Computed values

Cd2HgTe3 (space group Imm2) was studied in PBE, where its lattice parameter along the a axis equals 4.700 angstrom, its lattice parameter b equals 14.07 angstrom, its unit cell dimension c equals 6.617 angstrom, its mass density equals 6.135 g cm⁻³ and its average distance from each atom to its closest neighbor equals 2.869 angstrom.
Within r²SCAN+rVV10, Ta2O5 (space group Cmmm) (remark: doubtful: it includes the strain energy of another functional's geometry) is found to have a total energy with respect to the Pbam structure of -129.4 meV atom⁻¹.
Cr2SeTe (space group #99) was studied in rev-vdW-DF2, where its lattice parameter along the a axis equals 3.552 angstrom, its unit cell dimension c equals 6.402 angstrom, its mass density equals 6.384 g cm⁻³, its average distance from each atom to its closest neighbor equals 2.473 angstrom, its minimum first-shell coordination distance d_min of Cr equals 2.431 angstrom and its longest Cr–X distance (X = first-shell neighbor) equals 2.600 angstrom.
Within PBE+D3(BJ), NbW3Se8 (space group #25) is found to have an electronic density of states near the Fermi level (within about 0.4 eV) of 0.266 states/eV per atom.
Within PBE, a two-dimensional crystal of Mn2PAsS6 (remark: doubtful) is found to have an ionisation energy of 4.8 eV.
Within PET-MAD-S 1.6 (machine-learned potential), Li2CuTeS3I (space group Cm) is found to have an E_form of -0.7 eV atom⁻¹.
Within r2SCAN, NiAgCu4 (space group #166) (remark: doubtful: it includes the strain energy of another functional's geometry) is found to have an E_form of 0.5 eV atom⁻¹.
YNbC2 (space group #166) was studied in MACE-MPA-0 (machine-learned potential), where its bulk elastic modulus equals 206 GPa.